Crystal; Space group; Theory; ε′(633 nm); Optical dielectric constant (imaginary part, 633 nm)
Au8Zn; Immm, orthorhombic; r²SCAN; -13; 3.3
HfPdCu2; Pmmn, orthorhombic; r²SCAN; 5.9; 16
Y2Pd2Al3; C2/m, monoclinic; r²SCAN; -5.4; 15
BaMg2PdGa; P4/mmm; r²SCAN; 11; 18
Sr2Pd4AgSb3; P-4m2, tetragonal; r²SCAN; -3.3; 12
Nb2Pd3Cu; P4/mmm, tetragonal; r²SCAN; -11; 23
Zr2CuB2; Cmmm, orthorhombic; r²SCAN; 3.2; 13
Ta6NiRu5; Immm, orthorhombic; r²SCAN; 4.6; 24
Mg5Pd2Au; Pbam, orthorhombic; r²SCAN; -16; 11
Ti2NiPdCu2In2; P-4m2, tetragonal; r²SCAN; 5.4; 13
HfTe5; Cmcm, orthorhombic; r2SCAN+rVV10; 0.37; 8.9
Ba3SnSb2O9; P-3m1, trigonal; r²SCAN; 0.53; 1.5
YCo4Al; F-43m, cubic; r²SCAN; -4.4; 24
Sc4Rh2ZnGa; R-3m, rhombohedral; r²SCAN; -0.48; 6.5
Sr2AuN; Cmcm; r²SCAN; 5.4; 16
AgSn2GeAs4; I-42m, tetragonal; r2SCAN+rVV10; 13; 11
Ta2NbAu; P4/mmm, tetragonal; r²SCAN; -4.7; 23
BaSrAuGe2Si; Fmmm; r²SCAN; 8.4; 18
TaW5Mo6; Immm, orthorhombic; r²SCAN; -1.2; 23
CaCo2SiC; Cmcm, orthorhombic; r²SCAN; 7.3; 19
Mg2Co3Ni; R-3m, rhombohedral; r²SCAN; -11; 16
La3Rh2Ge3; Cmcm, orthorhombic; r²SCAN; 2.8; 16
ScHf7Zr2; Cmmm, orthorhombic; r²SCAN; -0.50; 21
ZrTiNi2; Amm2; r²SCAN; 2.0; 22